{"formula": "reaction Cu(hfac)2(g) + 4 [AlH(CH3)2]2(g) → CuAl2(s) + 2 AlH2(hfac)(g) + 4 Al(CH3)3(g) + 4 CH4(g)", "case": "hfac: hexafluoroacetylacetonate", "xc": "ωB97M-V with measured sublimation enthalpies and rev-vdW-DF2's formation energy of the solid", "remark": "this method missed its lab check", "ΔrH(298 K) [eV]": -3.23}
{"formula": "reaction Pt(MeCp)(CH3)3(g) + CH3CH(CH3)OH(g) → Pt(s) + cyclo[C(CH2)CHCHCHCH](g) + CH3C(CH3)O(g) + 3 CH4(g)", "xc": "ωB97M(2) with measured sublimation enthalpies", "remark": "the same calculation in ωB97M-V missed its lab check", "ΔrH(298 K) [eV]": -1.24}